Calculated properties

[a mean-field microkinetic model on rev-vdW-DF2 (worse than guessing on published processes)] thermal ALD cycle Mo(C6H6)2 → purge → SiH4 → purge → H2 → purge for MoSi2 on Si-terminated MoSi2(112) of the tetragonal phase, doses: 10 Pa for 2 s then 100 Pa for 10 s then 100 Pa for 10 s, with 5 s purges (remark: this model missed its lab check; the model has no sink for the precursor's carbon, so any that stays limits growth; saturation is unsure, as dense layers rebuild the surface; self-limited growth): net Mo gain per ALD cycle at a substrate temperature of 400 °C = 2.9 atoms/nm², net Si gain per ALD cycle at a substrate temperature of 400 °C = 5.7 atoms/nm²
[optB88-vdW//r2SCAN+rVV10] bare ruthenium(0001), reaction Hf(OtBu)4 → Hf(OtBu)3* + OtBu* (Hf(OtBu)4 = tetrakis(tert-butoxo)hafnium) at a full inhibitor layer of trimethoxy(propyl)silane (bound by Si(nPr)(OMe)3 → SiC6H15O3* + ½ H2; 1.9 per nm²), less one molecule per cell,, surface cell area 1.57 nm² (remark: not checked against measurements): energy of the transition state with respect to the separated reactants = 0.89 eV, transition-state energy relative to the adsorbed state = 2.42 eV, ΔE_TS = E_TS(with inhibitor) − E_TS(without inhibitor), best site on each surface = 2.81 eV, reaction energy from the separated reactants to the adsorbed products = -0.11 eV
[rev-vdW-DF2//r2SCAN+rVV10] a-TiO2 slab with 4.1 surface OH per nm², reaction O-H* + SiMe3(NMe2) → O-SiMe3* + HNMe2 (SiMe3(NMe2) = (dimethylamino)trimethylsilane), surface cell area 1.46 nm² (remark: not checked against measurements; one patch of a glass that a learned potential made): reaction energy from the separated reactants to the adsorbed products = -1.46 eV, overall reaction energy, separated reactants to separated products = -1.14 eV, gaseous product desorption energy = 0.32 eV
[transition-state theory on r2SCAN+rVV10 (no better than guessing on published processes)] bare Cu(111) versus methylated amorphous SiO2 (a model of SiOCH), with 2.8 Si-CH3 and 1.4 OH per nm², initial uptake of bis(ethylcyclopentadienyl)ruthenium after the inhibitor (tert-butyl)(dimethylamino)dimethylsilane (100 Pa; a full layer wherever it stays), at 10 Pa precursor (remark: this method missed its lab check on sticking probabilities; first steps on ideal surfaces, not a film's selectivity; one patch of a glass that a learned potential made; the limits are for a further step that takes 1 s or no time; the slab may have a lower form; this approach missed its lab check on selectivity; uptake on Cu(111) may be too high; uptake on SiOCH may be too high): minimum log10 ratio of the uptake rate on Cu(111) to that on SiOCH at 150 °C = 26.6, upper limit of log10 of the uptake rate on Cu(111) over that on SiOCH at 150 °C = 29.1